crystal & space group & system & theory & remark & result \\
\hline
Ru$_4$Sr$_2$Si$_3$Ge & Amm2, orthorhombic & 7.5 GPa & optB86b-vdW & - & electronic DOS in a window of about ±0.2 eV centered on the Fermi energy 0.371 states/eV per atom \\
AlGa$_2$BAs$_4$ & R3m, rhombohedral & - & AM05 & - & calculated band gap E$_g$ 0.20 eV \\
Sr$_3$GeO$_5$ & P-43m, cubic & - & DFT-r2SCAN & without LO-TO splitting & top zone-centre optical mode 767 cm-1 \\
intermetallic TaNbAu$_3$ & Cmcm, orthorhombic & - & PET-OMAD-S (machine-learned potential) & - & aggregate shear-wave velocity V$_S$ 1.825 km s⁻¹; Debye temperature from elastic constants 238.1 K \\
VSrNO$_2$ & Ima2, orthorhombic & with the lattice vectors of SrNbNO$_2$ & DFT-r2SCAN & - & calculated band gap E$_g$ 1.57 eV \\
K6O2S & P-31m & at 1.5 GPa & DFT (LDA) & - & lowest optical phonon frequency at Γ (imaginary shown as negative) -39.49 cm-1 \\
Sn2Si3C4Ge & P3m1 & - & DFT-HSE06 & - & electronic DOS in a window of about ±0.2 eV centered on the Fermi energy 0.080 states/eV per atom \\
intermetallic MgAgBi & P4/nmm, tetragonal & - & DFT-r2SCAN & without LO-TO splitting & top zone-centre optical mode 176 cm-1 \\